| formula | space group | case | theory | remark | calculated band gap [eV] | experiment |
|---|---|---|---|---|---|---|
| ZnO (zinc(II) oxide) | - | +2% strain along [1-100], no Poisson relaxation | HSE06@PBE | - | 2.6 | unstrained ZnO (P63mc): band gap = 3.37 eV (300 K) |
| ScAlO3 (scandium aluminate) | Cm, #8 | - | DFT (r2SCAN) | - | 4.7 | - |
| InGaAlAs3 | P3m1 | +1.5% uniaxial strain along [11-20], other dimensions held | PBE+D3(BJ) | doubtful: so small a gap may close between the k-points | 0.0 | - |
| BaHfO2F2 | R3m | at 3 GPa | DFT (PBE) | - | 4.7 | - |